At the DD-PBE0 on HSE06 geometries level, Mg replacing In in bixbyite In2O3 (space group Ia-3) (charge 0, spin 1/2, on the In site with 6 O at a mean 2.19 Å, about C2 symmetry, nucleus: In with 6 O at 2.12 to 2.24 Å, 4.45 Å from the atom with the most spin, mean of 2 alike) (remark: a lower, rearranged state exists; the isotropic part lacks core polarization) shows an isotropic hyperfine coupling constant a_iso for ¹¹⁵In of -8.38 MHz and an axial hyperfine parameter b for indium-115 (with A∥ = a + 2b) of 0.18 MHz. At the PBEsol on HSE06 geometries level, Ga on Zn's site next to a vacancy of In in InGaZnO4 (space group P2/m) (Ga and Zn ordered in rows, charge -1, spin 1/2, on the In site with 6 O at a mean 2.19 Å, about Cs symmetry, nucleus: In with 6 O at 2.10 to 2.27 Å, 2.22 Å from the atom with the most spin, mean of 2 alike) (remark: the isotropic part lacks core polarization) shows an isotropic hyperfine coupling constant a_iso for ¹¹⁵In of -85.3 MHz and an axial hyperfine parameter b for indium-115 (with A∥ = a + 2b) of -1.71 MHz.